DFT-r2SCAN gives a Mo dopant on a W site (next to 6 Si, 2 Ti and 4 W) in orthorhombic W₂Ti₃V₃Si₈ (Pmm2, #25) (1 in 4) a unit-cell edge length a of 2.982 Å, a b-axis length of 7.927 Å, a lattice constant c of 9.506 Å, an average nearest-neighbor distance at the 12-coordinate dopant site of 2.731 Å and a relative change in volume per atom of -0.025 %.
DFT (LDA) gives a freestanding sheet of orthorhombic AuHS (Aem2, #39) (1 layer) a calculated min. direct gap of 2.082 eV.
DFT-PBEsol predicts that a neutral P monovacancy in tetragonal ZrMnFeP₂ (I4̄m2, #119) (25-atom cell) has a mean outward relaxation of the nearest neighbours around the defect of -0.131 Å and a maximum host-atom displacement Δr_max of 0.225 Å.
DFT-r2SCAN gives MgYPd5AsP (P4mm) an incompressibility of 137 GPa.
EAM (force field) gives cubic MoCo₂Al(110) (Fm3̄m, #225) (8.2 Å film) a γ_surf of 1.59 J/m^2.
GFN1-xTB (tight binding) predicts that Nb2MoWSe8 (Pm) (remark: doubtful: it relaxed to a cell whose proportions differ from the given one's by over 8%) has a cell volume per atom of 18.3 Å³/atom.
MS0 predicts that monoclinic Cd₃Zn₃Se₅Te (Cm, #8) has a calculated bandgap energy of 1.07 eV.
B1WC gives tetragonal SiS2 (I-42d) a calculated widest gap in the density of states around E_F of 4.203 eV and a calculated ε(lowest unoccupied) − ε(highest occupied) of 4.203 eV.
LAK gives a Sb dopant on a Sn site (next to 3 Au and 3 Cu) in hexagonal AuCu₂Sn₃ (P6₃/mmc, #194) (1 in 18) a near-Fermi-level density of states (DOS, window half-width ≈ 0.4 eV) of 0.331 states/eV per atom.
DFT-r2SCAN predicts that tetragonal YTi₂Ir₂(100) (I4/mmm, #139) (4.2 Å film) has a γ_surf of 1.80 J/m^2.
MACE-MPA-0 (machine-learned potential) gives trigonal PtNi₃Al₆(112̄0) (P3m1, #156) (6.1 Å film) a γ_surf of 1.46 J/m^2.
DFT-HSE06 gives a neutral O monovacancy (site 1 of 4) in orthorhombic ordered Sn₀.₅Ge₀.₂₅Si₀.₂₅O₂ (Imm2, #44) (36-atom cell) a calculated widest gap in the density of states around E_F of 2.718 eV and a calculated ε(lowest unoccupied) − ε(highest occupied) of 2.718 eV.
N12-SX predicts that a sheet of NiCuC4N4 has a calculated ε(lowest unoccupied) − ε(highest occupied) of 4.459 eV and a maximum site-projected spin moment of 0.726 Bohr magnetons.
DFT-r2SCAN gives tetragonal RhPtNi₂ (P4mm, #99) (remark: doubtful: it includes the strain energy of another functional's geometry) a ΔE_f of 0.00 eV/atom.
SCAN gives tetragonal RbNaO(100) (P4/nmm, #129) (10.1 Å film) (remark: doubtful: it includes the strain energy of another functional's geometry) a γ_surf of 0.48 J/m^2.
DFT-r2SCAN gives tetragonal MoP (molybdenum monophosphide) (I4₁md, #109) a ΔE_f of -0.67 eV/atom.
r2SCAN+rVV10 gives a freestanding sheet of monoclinic OsTlOCl₄ (C2/m, #12) (1 layer) a ΔE_f of -0.91 eV/atom.
SG4 predicts that orthorhombic Cs₂CaClI₃(010) (Immm, #71) (9.1 Å film) has a calculated bandgap energy of 3.57 eV.
HISS+SOC predicts that orthorhombic Sc₂Pt₂Ga(100) (Immm, #71) (8.5 Å film) has a calculated bandgap energy of 0.00 eV.
DFT-PBEsol gives a neutral O vacancy in rutile-type ZrO2 (P42/mnm) (24-atom cell, O-rich) a defect formation energy of 6.91 eV.
N12 gives the (101) surface of V8Sn (I4/mmm) (11.5 Å film) (remark: doubtful: it includes the strain energy of another functional's geometry) a γ_surf of 2.37 J/m^2.
DFT-r2SCAN predicts that a neutral Li antisite on the Bi site in monoclinic LiSn₂BiSe₄ (P2/m, #10) (32-atom cell) has a mean outward relaxation of the nearest neighbours around the defect of -0.036 Å and a maximum host-atom displacement Δr_max of 0.174 Å.
DFT-r2SCAN predicts that a neutral Cu-on-La antisite in La2Ir3CuAl4 (C222) (30-atom cell) has a near-Fermi-level density of states (DOS, window half-width ≈ 0.4 eV) of 0.561 states/eV per atom.
MACE-MPA-0 (machine-learned potential) gives triclinic ZnCo₃Te₄O₁₂ (P1̄, #2) (remark: not the ground state) a cell volume per atom of 12.7 Å³/atom.
DFT-PBEsol predicts that orthorhombic Pd₈AuIn₂ (Immm, #71) has a ΔE_f of -0.26 eV/atom.
HSE12 gives orthorhombic Ag₅Cu(010) (Amm2, #38) (5.6 Å film) (remark: doubtful: it includes the strain energy of another functional's geometry) a γ_surf of 0.97 J/m^2.
DFT-PBEsol gives Mn3Fe4Co (Pmm2) (remark: doubtful) a Mn₃Fe₅–Mn₃Co₅ mixing energy (Pmm2 endmembers as reference) of 0.737 meV per atom, a Poisson's ratio (Hill) of 0.231, an aggregate compressional wave velocity V_P of 7.457 km/s, a v_t (polycrystal) of 4.410 km/s and a Debye temperature from elastic constants of 674.4 K.
DFT-HSE06 predicts that a Nb dopant on a Te site in a sheet of ZrTeS₄ (1 in 6) has a total spin magnetic moment of the cell of 1 Bohr magnetons and a maximum site-projected spin moment of 0.671 Bohr magnetons.
SOGGA predicts that MnFe2CoNi2 (P4/mmm) has a near-Fermi-level density of states (DOS, window half-width ≈ 0.2 eV) of 1.356 states/eV per atom, a spin polarisation near the Fermi level of 14.60 % and a maximum site-projected spin moment of 2.226 Bohr magnetons.
vdW-DF-cx predicts that a neutral V vacancy in K2VFCl4 (P4/mmm) (32-atom cell) has a near-Fermi-level density of states (DOS, window half-width ≈ 0.4 eV) of 0.448 states/eV per atom, a spin polarisation near the Fermi level of 68.36 %, a total spin magnetic moment of the cell of 3.145 Bohr magnetons and a maximum site-projected spin moment of 1.087 Bohr magnetons.
HSE06+D3(BJ) gives Pt4SeS5Te2 (P1) (remark: doubtful: it includes the strain energy of another functional's geometry) a Pt₂Se₃Te–Pt₂S₃Te mixing energy (Cm endmembers as reference) of 2.137 meV per atom.
mBEEF predicts that a Si dopant on an Al site in tetragonal TaPt₆Al (P4/mmm, #123) (1 in 4) has a near-Fermi-level density of states (DOS, window half-width ≈ 0.4 eV) of 0.355 states/eV per atom.